Computed values

formula; space group; measured; functional; ΔHf [eV/atom]
NiTi(OH)6; R3; -; r2SCAN+U+rVV10; -1.55
ordered Hf1.5Ti0.5Te; C2/m, no. 12; -; r2SCAN+rVV10; -0.55
strontium sulphate; Cmcm, no. 63; SrSO4 (Pnma): formation enthalpy = -1444.7 kJ/mol (298 K); DFT-HSE06; -2.32
ScSbO4; I-4m2, no. 119; -; DFT-r2SCAN; -2.51